YPtGe2 (Immm) by r²SCAN => mass per unit volume 9.23 g cm⁻³, E_compound − E_competing phases -9 meV atom⁻¹, E_coh 5.33 eV per atom, N(E_F) 0.27 per eV per atom